{"formula": "Y2Rh3Cu", "sg": "#166", "case": "Au(Cu) defect, sublattice concentration 1/4", "xc": "optB88-vdW", "remark": "doubtful: it includes the strain energy of another functional's geometry", "substitution energy [eV]": -0.20}
{"formula": "NiAs-type AuSn", "case": "Fe(Au) defect, sublattice concentration 1/16", "xc": "PET-OMat-S (machine-learned potential)", "substitution energy [eV]": 1.13}